Simulation summary

When Hf2Zr2CN3 (R3m, No. 160) is calculated with PET-OMat-S (machine-learned potential), the elastic constant C44 is 160.2 GPa.

When Co2AlCu (P-6m2, No. 187) is calculated with MACE-MPA-0 (machine-learned potential), the elastic constant C44 is 64.72 GPa, the Poisson's ratio (Voigt–Reuss–Hill average) is 0.310, the polycrystalline longitudinal sound velocity is 5.651 km s⁻¹, the transverse wave speed cT in a polycrystalline solid is 2.963 km s⁻¹ and the elastic Debye temperature θD is 434.2 K.

When In2ScAlO4 (P-3m1, No. 164) is calculated with PBE (remark: doubtful), the elastic constant C44 is 40.48 GPa, the Poisson's ratio (Voigt–Reuss–Hill average) is 0.286, the polycrystalline longitudinal sound velocity is 6.080 km s⁻¹, the transverse wave speed cT in a polycrystalline solid is 3.326 km s⁻¹ and the elastic Debye temperature θD is 464.2 K.

When SnN (Fm-3m) is calculated with PBEsol, the elastic constant C44 is 51.36 GPa.